{"formula": "fluorinated alpha-Al2O3(0001), 10.2 F/nm²", "case": "reaction Al(dmae)2* + F* → Al vacancy + AlF(dmae)2(g) (dmae = 2-dimethylaminoethoxide) at a top Al atom (originally bonded to 3 F and 3 O), in a rebuilt form of the surface, 1.37 nm² cell", "xc": "HSE06-D3(BJ)//r2SCAN+rVV10", "remark": "not checked against measurements; the surface has many rebuilt forms, and lower ones may exist", "energy cost of releasing the etch product from the surface into the gas phase [eV]": 6.45}
{"formula": "bare bixbyite Y2O3(111) surface", "case": "reaction YCl3(PMe3)2* + 3 H* (on O) → Y vacancy holding 3 H + YCl3(PMe3)2(g) at a top Y atom (originally bonded to 5 O), 1.94 nm² cell", "xc": "rev-vdW-DF2//r2SCAN+rVV10", "remark": "not checked against measurements; a state may be metastable", "energy cost of releasing the etch product from the surface into the gas phase [eV]": 5.47}
{"formula": "(-111)-oriented β-ZrF4 surface", "case": "reaction Zr(NMe2)3* + F* → Zr vacancy + ZrF(NMe2)3(g) at a top Zr atom (originally bonded to 6 F), 1.80 nm² cell", "xc": "ωB97M-V//r2SCAN+rVV10", "remark": "not checked against measurements; a state may be metastable", "energy cost of releasing the etch product from the surface into the gas phase [eV]": 2.77}
{"formula": "GaF3(01-12) plus one GaF3 unit", "case": "reaction GaBr3* → GaBr3(g) at the added Ga atom (originally bonded to 6 F), 2.01 nm² cell", "xc": "rev-vdW-DF2//r2SCAN+rVV10", "remark": "not checked against measurements", "energy cost of releasing the etch product from the surface into the gas phase [eV]": 1.71}
{"formula": "(01-12) face of α-AlF3 after addition of one AlF3 formula unit", "case": "reaction Al(acnac)3* → Al(acnac)3(g) (acnac = 4-iminopent-2-en-2-olate) at the added Al atom (originally bonded to 5 F), 1.92 nm² cell", "xc": "rev-vdW-DF2//r2SCAN+rVV10", "remark": "not checked against measurements; a state may be metastable; crowded by its periodic images", "energy cost of releasing the etch product from the surface into the gas phase [eV]": 3.74}
{"formula": "ScF3(100) at its sixfold site", "case": "reaction Sc(py)* + 3 F* → Sc vacancy + ScF3(py)(g) (py = pyridine) at a top Sc atom (originally bonded to 6 F), 1.62 nm² cell", "xc": "RPBE//r2SCAN+rVV10", "remark": "not checked against measurements; a state may be metastable; includes a rearrangement of the surface; the vacancy's form may be peculiar to r2SCAN+rVV10", "energy cost of releasing the etch product from the surface into the gas phase [eV]": 3.13}
{"formula": "HfO2(-111) (monoclinic, fluorinated surface, 18.3 F/nm²)", "case": "reaction Hf* + 4 F* → Hf vacancy + HfF4(g) at a top Hf atom (originally bonded to 6 F; already out on the surface, 6.3 Å from its lattice site), in a rebuilt form of the surface, 1.31 nm² cell", "xc": "r2SCAN+rVV10", "remark": "not checked against measurements; the surface has many rebuilt forms, and lower ones may exist; the surface is metastable, as it has a lower form", "energy cost of releasing the etch product from the surface into the gas phase [eV]": 2.60}
{"formula": "YF3(010) with one added YF3 unit", "case": "reaction Y(hfac)* + 2 F* → YF2(hfac)(g) at the added Y atom (originally bonded to 6 F), 1.66 nm² cell", "xc": "rev-vdW-DF2//r2SCAN+rVV10", "remark": "not checked against measurements", "energy cost of releasing the etch product from the surface into the gas phase [eV]": 2.67}
{"formula": "CoCl2(10-14) plus one CoCl2 unit", "case": "reaction Co(Me2amd)* + Cl* → CoCl(Me2amd)(g) (Me2amd = N,N'-dimethylacetamidinate) at the added Co atom (originally bonded to 4 Cl), 1.49 nm² cell", "xc": "HSE06-D3(BJ)//r2SCAN+rVV10", "remark": "not checked against measurements; another spin state is close in energy", "energy cost of releasing the etch product from the surface into the gas phase [eV]": 1.84}
{"formula": "MnCl2(10-14)", "case": "reaction Mn(PEt3)2* + 2 Cl* → Mn vacancy + MnCl2(PEt3)2(g) at a top Mn atom (originally bonded to 5 Cl), 1.58 nm² cell", "xc": "rev-vdW-DF2//r2SCAN+rVV10", "remark": "not checked against measurements; a state may be metastable", "energy cost of releasing the etch product from the surface into the gas phase [eV]": 1.82}
{"formula": "SnO2(110) (rutile, fluorinated, F coverage 9.3 nm⁻²)", "case": "reaction Sn(dmae)* + 3 F* → Sn vacancy + SnF3(dmae)(g) (dmae = 2-dimethylaminoethoxide) at a top Sn atom (originally bonded to 5 O and 1 F), 1.29 nm² cell", "xc": "HSE06-D3(BJ)//r2SCAN+rVV10", "remark": "not checked against measurements; a ligand is more a radical than an anion; a state may be metastable; its electronic state is in doubt; sensitive to the slab's thickness", "energy cost of releasing the etch product from the surface into the gas phase [eV]": 5.45}
{"formula": "amorphous HfOF2", "case": "reaction Hf(TMEDA)* + 4 F* → Hf vacancy + HfF4(TMEDA)(g) (TMEDA = tetramethylethylenediamine) at a top Hf atom (originally bonded to 6 F), 1.39 nm² cell", "xc": "r2SCAN+rVV10", "remark": "not checked against measurements; one site of one small amorphous model", "energy cost of releasing the etch product from the surface into the gas phase [eV]": 2.99}